First-principles data

Calculations on substitutional silicon on the gallium site in orthorhombic gallium vanadium oxide GaVO₄ [Pnc2, no. 30] (Si doping level: 25%) with DFT-r2SCAN yield a net magnetic moment of the simulation cell (spin only) of 1 Bohr magnetons and a maximum local spin moment of 0.764 Bohr magnetons. With AM05, we obtain for orthorhombic BaO₁₄Sb₄Sr₃ [Amm2, no. 38] (remark: doubtful: it includes the strain energy of another functional's geometry) a mixing energy relative to Sr₂Sb₂O₇ and Ba₂Sb₂O₇ in the Cmcm structure of 6.633 meV/atom. Calculations on Na2UI6 [R-3] with rVV10 (remark: doubtful: the run may have ended in a false, metastable or unconverged electronic or spin state) yield a maximum local spin moment of 2.046 Bohr magnetons. Calculations on substitutional magnesium on the indium site (3-fold site) in rhombohedral indium selenide In₃Se₄ [R3̄m, no. 166] (site fraction 1/12) with r2SCAN+rVV10 yield a ΔE_sub of -1.30 eV. Calculations on the (110) surface of LiTaRuSi [F-43m] (14.8 Å film) with DFT-r2SCAN yield an average distance from each atom to its closest neighbor of 2.546 angstrom, a separation of the film's two opposite outermost atomic planes of 15.02 angstrom and a shortest nearest-neighbor distance of 2.446 angstrom. Calculations on rhombohedral Ta-Cr-Mn compound Ta₂CrMn₃ [R3̄m, no. 166] with r2SCAN+rVV10 (remark: doubtful) yield a N(E) within ~0.4 eV of E_F of 0.748 states/eV per atom, an electron spin polarization in an energy window around E_F of 24.89 % and a maximum local spin moment of 2.275 Bohr magnetons. Calculations on substitutional tin on the aluminum site in tetragonal Ti-Pd-Al compound Ti₂Pd₉Al [P4/mmm, no. 123] (site fraction 1/4) with DFT-r2SCAN yield a unit cell dimension a of 3.897 angstrom, a lattice parameter c of 11.69 angstrom, an average nearest-neighbor distance at the 12-coordinate dopant site of 2.806 angstrom and a ΔV_atom/V_atom of 0.856 %. Calculations on NdSF [P4/nmm] with DFT-PBEsol yield a formation energy from the elements of -3.00 eV/atom. Calculations on substitutional titanium on the niobium site in tetragonal iron niobium germanide FeNbGe₂ [P4/nmm, no. 129] (site fraction 1/8) with r2SCAN+rVV10 (remark: doubtful: it includes the strain energy of another functional's geometry) yield a ΔE_sub of -0.40 eV. Calculations on orthorhombic La-Cu-In compound LaCuIn₂ (110) [Cmcm, no. 63] (8.3 Å thin film) with DFT-PBEsol yield a specific surface energy of 1.11 J/m2. With DFT-PBEsol, we obtain for monoclinic Y-Pd-Au compound YPd₂Au₈ (100) [C2/m, no. 12] (14.4 Å thin film) an E_vac − E_F of 4.85 eV. Calculations on orthorhombic Mn-Pt-Ni compound MnPt₅Ni₆ (010) [Cmmm, no. 65] (11.2 Å thin film) with DFT-r2SCAN (remark: doubtful) yield an E_vac − E_F of 5.14 eV. Calculations on tetragonal indium selenide In₈Se (110) [I4/mmm, no. 139] (16.0 Å thin film) with DFT-r2SCAN yield an E_vac − E_F of 3.74 eV. Calculations on monoclinic CdMg₂SSe₃Zn [Cm, no. 8] with WC yield an electron effective mass m* of 0.14 m0. Calculations on substitutional nitrogen on the boron site in orthorhombic platinum boride Pt₃B [P222₁, no. 17] (site fraction 1/8) with BEEF-vdW yield a N(E) within ~0.4 eV of E_F of 0.474 states/eV per atom. Calculations on GaPTe2Se2 [P1] with MACE-MPA-0 (machine-learned potential) yield a G_Hill of 8.70 GPa, an E_Hill of 22.43 GPa, a Poisson's ratio ν_H in the Hill approximation of 0.289, a polycrystalline longitudinal elastic wave velocity v_l of 2.547 km/s, a polycrystalline transverse sound velocity of 1.388 km/s and a θ_D from elastic constants of 146.0 K.